{"formula": "monoclinic Ba2 O5 Se1", "sg": "P2₁/c", "xc": "r2SCAN meta-GGA", "shear modulus [GPa]": 21, "Young's modulus [GPa]": 55}
{"formula": "monoclinic Ag1 I4 La1 O12", "sg": "Cc", "xc": "r2SCAN+rVV10", "shear modulus [GPa]": 21, "Young's modulus [GPa]": 55}
{"formula": "tetragonal Cs2 Np1 O4", "sg": "I4/mmm", "xc": "r2SCAN+U", "shear modulus [GPa]": 24, "Young's modulus [GPa]": 61}
{"formula": "Na2ZnGe3", "sg": "Cm", "xc": "r2SCAN+rVV10", "shear modulus [GPa]": 27, "Young's modulus [GPa]": 67}
{"formula": "ZnIn2SnP4", "sg": "I-42m", "xc": "r2SCAN meta-GGA", "shear modulus [GPa]": 38, "Young's modulus [GPa]": 97}
{"formula": "monoclinic ordered Mg₀.₇₅Zn₀.₂₅O", "sg": "Cm", "xc": "r2SCAN meta-GGA", "shear modulus [GPa]": 48, "Young's modulus [GPa]": 128}
{"formula": "antiperovskite Ni₃CdN", "xc": "DFT-LDA", "shear modulus [GPa]": 83, "Young's modulus [GPa]": 223}
{"formula": "Ti3Ni7", "sg": "C2/m", "xc": "r2SCAN meta-GGA", "shear modulus [GPa]": 88, "Young's modulus [GPa]": 230}
{"formula": "triclinic Fe3 H4 Li12 O32 P8 Zn1", "sg": "P-1", "xc": "r2SCAN+U", "shear modulus [GPa]": 45, "Young's modulus [GPa]": 113}
{"formula": "tetragonal Cs3 Hg7 Pd2", "sg": "I4/mmm", "xc": "r2SCAN meta-GGA", "shear modulus [GPa]": 8, "Young's modulus [GPa]": 20}
{"formula": "trigonal Ca1 Ga1 Ge1 H1", "sg": "P3m1", "xc": "r2SCAN meta-GGA", "shear modulus [GPa]": 44, "Young's modulus [GPa]": 106}
{"formula": "GdBiS3", "sg": "R3c", "xc": "r2SCAN meta-GGA", "shear modulus [GPa]": 20, "Young's modulus [GPa]": 53}